Computed values

r2SCAN run on amorphous GaZnO_x (Ga/Zn = 2/1), hydroxyl's O at interstitial H (charge -1; with two electrons trapped on metals) (remark: such values missed their lab check; a learned potential made the glass; some sites may ionize in a larger cell; some sites aren't minima in HSE06; most sites include a lasting rearrangement of the glass) finished: size of the quadrupole coupling C_Q of ¹⁷O (mean over the 10 sites where it's bonded to 1 Ga and 2 Zn) = 5.15 MHz
LAK on r2SCAN geometries run on amorphous In-Ga-Zn oxide (In:Ga:Zn = 1:4:1), O atom (of those within 4 Å) whose 1s level changes most at an O vacancy (charge +2) (remark: such values missed their lab check; a learned potential made the glass; most sites include a lasting rearrangement of the glass) finished: size of the quadrupole coupling C_Q of ¹⁷O (mean over the 3 sites where it's bonded to 1 Ga and 2 Zn) = 4.06 MHz, size of the quadrupole coupling C_Q of ¹⁷O (mean over the 3 sites where it's bonded to 2 In and 2 Ga) = 2.70 MHz, size of the quadrupole coupling C_Q of ¹⁷O (mean over the 5 sites where it's bonded to 1 In and 2 Ga) = 4.80 MHz, size of the quadrupole coupling C_Q of ¹⁷O (mean over the 3 sites where it's bonded to 1 In, 1 Ga and 1 Zn) = 5.08 MHz
HSE06 on r2SCAN geometries run on amorphous InGaO_x (In/Ga = 3/1), O atom (of those within 4 Å) whose 1s level changes most at an O vacancy holding one H (charge +1) (remark: such values missed their lab check; a learned potential made the glass; some sites aren't minima in HSE06; some sites include a lasting rearrangement of the glass) finished: size of the quadrupole coupling C_Q of ¹⁷O (mean over 24 sites) = 3.52 MHz, size of the quadrupole coupling C_Q of ¹⁷O (lowest of 24 sites) = 0.98 MHz, size of the quadrupole coupling C_Q of ¹⁷O (highest of 24 sites) = 7.08 MHz, scatter (1σ) of the size of the quadrupole coupling C_Q of ¹⁷O (over 24 sites) = 1.69 MHz, size of the quadrupole coupling C_Q of ¹⁷O (mean over the 4 sites where it's bonded to 2 In and 1 Ga) = 4.95 MHz, size of the quadrupole coupling C_Q of ¹⁷O (mean over the 4 sites where it's bonded to 3 In) = 5.40 MHz
r2SCAN run on amorphous phase of In-Ga-Zn-O with 1:1:4 cation stoichiometry, hydroxyl's O at interstitial H (charge -1; with two electrons trapped on metals) (remark: such values missed their lab check; a learned potential made the glass; most sites may ionize in a larger cell; some sites aren't minima in HSE06; some sites include a lasting rearrangement of the glass; most sites are probably less stable than at charge +1) finished: size of the quadrupole coupling C_Q of ¹⁷O (mean over the 4 sites where it's bonded to 1 In and 2 Zn) = 5.24 MHz, size of the quadrupole coupling C_Q of ¹⁷O (mean over the 7 sites where it's bonded to 3 Zn) = 4.86 MHz